DFT results

Ba2Ag in I4/mmm, No. 139 / PBEsol+D3(BJ) (remark: doubtful: it includes the strain energy of another functional's geometry) / E_form -0.07 eV/atom
Sc4ZrN5 in Immm, No. 71 / DFT-r2SCAN / E_form -2.19 eV/atom
Sc3VO6 in R-3, No. 148 / DFT-PBEsol / E_form -3.29 eV/atom
K3ScH4F2 in P-1, No. 2 / r2SCAN+rVV10 / E_form -1.45 eV/atom
Sn2Zr3Se8 in C2/m / r2SCAN-L (remark: doubtful: it includes the strain energy of another functional's geometry) / E_form -1.11 eV/atom
dihafnium nitride in P-3m1, No. 164 / DFT-HSE06 (remark: doubtful: it includes the strain energy of another functional's geometry) / E_form -1.29 eV/atom
Sn2TiTe6 in P-31m / DFT-HSE06 (remark: doubtful: it includes the strain energy of another functional's geometry) / E_form -0.27 eV/atom
TaNb7Ru in Imm2, No. 44 / DFT-r2SCAN / E_form -0.13 eV/atom
SrCo4Ge6 in I-42m, No. 121 / DFT-PBEsol / E_form -0.38 eV/atom
CaRuSn in P4/nmm, No. 129 / r2SCAN+rVV10 (remark: doubtful: it includes the strain energy of another functional's geometry) / E_form -0.44 eV/atom
MgGa2 in I4/mmm / PET-OMat-S (machine-learned potential) / E_form -0.07 eV/atom [measured: MgGa2 (phase not stated): formation enthalpy = -27.72 kJ/mol (derived from measured fusion and liquid mixing enthalpies, fusion and mixing calorimetry)]
Nb4CoAs in P4/mcc / WC (remark: doubtful: it includes the strain energy of another functional's geometry) / E_form -0.33 eV/atom
Rb2KRhCl6 in P-3m1, No. 164 / DFT-HSE06 / E_form -1.63 eV/atom
Hg2Mo2Ni3Ir in I4mm / DFT-PBEsol / E_form 0.05 eV/atom
Nb4B2SnGe in P-6m2, No. 187 / DFT-r2SCAN / E_form -0.53 eV/atom
SnCdHg2Se4 in I-42m / WC (remark: doubtful: it includes the strain energy of another functional's geometry) / E_form -0.30 eV/atom